{"formula": "Ni3Sb", "sg": "I4/mmm", "xc": "HSE", "N(E) within ~0.4 eV of EF [states/eV per atom]": 0.363}
{"formula": "Co6ZrSi4", "sg": "P-6m2", "case": "v(Co)^{0} (12-fold site), calculated in a cell of 33 atoms", "xc": "DFT-LDA", "N(E) within ~0.4 eV of EF [states/eV per atom]": 0.676}
{"formula": "CaLaAl2Si2", "sg": "P-3m1", "xc": "HISS", "N(E) within ~0.4 eV of EF [states/eV per atom]": 0.322}
{"formula": "LaRhSn2", "sg": "R-3m", "xc": "r²SCAN", "N(E) within ~0.4 eV of EF [states/eV per atom]": 0.499}
{"formula": "NbW6Mo", "sg": "P4/mmm", "case": "neutral Mo-on-Nb antisite, 32-atom cell", "xc": "r²SCAN", "N(E) within ~0.4 eV of EF [states/eV per atom]": 0.404}
{"formula": "TaMo3Se7Te", "sg": "P3m1", "case": "O(i)^{0}, calculated in a cell of 36 atoms", "xc": "r²SCAN", "remark": "doubtful: the cells may differ in a second way, such as a distortion that only some of them made, so their differences needn't come from the stated change", "N(E) within ~0.4 eV of EF [states/eV per atom]": 0.244}
{"formula": "cubic antiperovskite PdCu3N", "case": "As(N), substituted fraction x = 1/7", "xc": "r²SCAN", "N(E) within ~0.4 eV of EF [states/eV per atom]": 0.117}
{"formula": "Zr3SnTe8", "sg": "P6_3mc", "case": "Zr(i)^{0}, calculated in a cell of 24 atoms", "xc": "r²SCAN", "N(E) within ~0.4 eV of EF [states/eV per atom]": 0.343}
{"formula": "NbPtAg4", "sg": "P2/m", "xc": "rev-vdW-DF2", "N(E) within ~0.4 eV of EF [states/eV per atom]": 0.656}
{"formula": "Au3Ag2In", "sg": "P-6m2", "case": "neutral In vacancy, 24-atom cell", "xc": "HSE12s", "remark": "doubtful", "N(E) within ~0.4 eV of EF [states/eV per atom]": 0.280}
{"formula": "V2Ru3", "sg": "I4/mmm", "xc": "HSEsol", "N(E) within ~0.4 eV of EF [states/eV per atom]": 0.515}
{"formula": "MgLa7", "sg": "Fm-3m", "case": "neutral Mg vacancy, 32-atom cell", "xc": "r²SCAN+SOC", "N(E) within ~0.4 eV of EF [states/eV per atom]": 1.381}
{"formula": "UAl3", "sg": "Pm-3m", "case": "In substituting for Al, 1 in 24", "xc": "r²SCAN", "remark": "not the ground state", "N(E) within ~0.4 eV of EF [states/eV per atom]": 0.725, "spin polarization near the Fermi level [%]": 42.06, "total magnetic moment per cell [Bohr magnetons]": 21.16, "maximum site-projected spin moment [Bohr magnetons]": 2.294}
{"formula": "MgLaPdSi2", "sg": "I-4m2", "xc": "GGA-PBEsol", "N(E) within ~0.4 eV of EF [states/eV per atom]": 0.263}
{"formula": "Sr4PdZn3", "sg": "Pmm2", "case": "Al(Zn) (site 3 of 3), substituted fraction x = 1/12", "xc": "GGA-PBEsol", "N(E) within ~0.4 eV of EF [states/eV per atom]": 0.691}
{"formula": "TiW7", "sg": "Im-3m", "case": "neutral W vacancy (next to 2 Ti and 6 W), 32-atom cell", "xc": "GGA-PBEsol", "N(E) within ~0.4 eV of EF [states/eV per atom]": 0.589}
{"formula": "Ca2Pt3NiGe4", "sg": "P-4m2", "case": "Ni(Pt)^{0} (5-fold site), calculated in a cell of 30 atoms", "xc": "HSEsol", "N(E) within ~0.4 eV of EF [states/eV per atom]": 0.377}
{"formula": "NbMoAg2Al4", "sg": "Pmm2", "case": "v(Al)^{0} (site 1 of 4), calculated in a cell of 32 atoms", "xc": "r²SCAN+SOC", "N(E) within ~0.4 eV of EF [states/eV per atom]": 0.713}
{"formula": "Pt4Ni3Cu9", "sg": "Amm2", "xc": "r²SCAN", "N(E) within ~0.4 eV of EF [states/eV per atom]": 0.585, "spin polarization near the Fermi level [%]": -38.57, "maximum site-projected spin moment [Bohr magnetons]": 0.877}
{"formula": "Ti2Cu3Ga", "sg": "P2/m", "xc": "GGA-PBEsol", "remark": "doubtful: it relaxed to a cell whose proportions differ from the given one's by over 8%", "N(E) within ~0.4 eV of EF [states/eV per atom]": 0.955, "spin polarization near the Fermi level [%]": 6.33, "maximum site-projected spin moment [Bohr magnetons]": 0.592}
{"formula": "L12 CoPt3", "xc": "SOGGA", "N(E) within ~0.4 eV of EF [states/eV per atom]": 1.370, "spin polarization near the Fermi level [%]": -45.82, "maximum site-projected spin moment [Bohr magnetons]": 1.964, "lab value": "ordered moment = 1.64 μB (Cu3Au type, for Co, atomically ordered)"}
{"formula": "Hf3ZrIr4Sn4", "sg": "Pm", "xc": "DFT-LDA", "N(E) within ~0.4 eV of EF [states/eV per atom]": 0.485}
{"formula": "Zr5Pb3Se", "sg": "P6_3/mcm", "case": "P(Se), substituted fraction x = 1/4", "xc": "r²SCAN", "N(E) within ~0.4 eV of EF [states/eV per atom]": 0.474}
{"formula": "Hf3ZrNi2Ge2Si2", "sg": "Cm", "xc": "r²SCAN", "N(E) within ~0.4 eV of EF [states/eV per atom]": 0.468, "mixing enthalpy with respect to C2/m Hf2NiGeSi and C2/m Zr2NiGeSi [meV/atom]": 5.409}